Simulation summary

When C17H13BrClNO in P-1, no. 2 is calculated with r²SCAN+rVV10 shifted to the HSE06 gap, the refractive index at 589 nm (at 35° from a) is 1.76, the refractive index at 589 nm (at 22° from c) is 1.91 and the refractive index at 589 nm (at 37° from b) is 2.21. We ran r2SCAN meta-GGA on Ca2Zn3Ga in Cm (remark: metallic, and in good metals electrons carry most of the heat) and found that its electronic thermal conductivity by Wiedemann Franz at 300 K is 31 W/(m K), its bulk over shear modulus is 1.55, its longitudinal sound speed is 4.60 km/s, its transverse sound speed is 2.71 km/s, its mean sound speed is 3.00 km/s, its Debye temperature is 325 K and its minimum lattice thermal conductivity is 0.74 W/(m K).